Simulation summary

Q: What does PBE give for HfTaO3(BO3) [P21]?
A: The formation energy from the elements is -2.9 eV/atom.

Q: What does r2SCAN give for Ca2CoAlO5 [C2, No. 5]?
A: The formation energy from the elements is -2.7 eV/atom.

Task: estimate the r2SCAN result for SrPtP [P-6m2, No. 187].
Answer: crystal density 7.90 g/cm³, E_hull (compound itself excluded from the hull) 13 meV/atom, cohesion energy 4.86 eV/atom and Fermi-level density of states 0.38 per eV per atom

Task: estimate the r²SCAN+rVV10 result for Co2Fe3Cl14 [P1, No. 1].
Answer: atomic volume 22 A^3/atom

Q: What does r2SCAN give for Sc3Zr2Ru2Al3 [I4/mmm]?
A: The calculated band gap Eg is 0.0 eV.

Q: What does r²SCAN+rVV10 give for Ra2AuBi [Fm-3m]?
A: The elastic shear modulus is 16 GPa and the Young's modulus is 42 GPa.

Task: estimate the r²SCAN+rVV10 result for Y(OH)F2·H2O [Pnma, No. 62].
Answer: formation energy from the elements -2.5 eV/atom

Task: estimate the r2SCAN result for spinel Mn2CrO4 [Fd-3m, No. 227].
Answer: crystal density 4.89 g/cm³, E_hull (compound itself excluded from the hull) 222 meV/atom and cohesion energy 5.04 eV/atom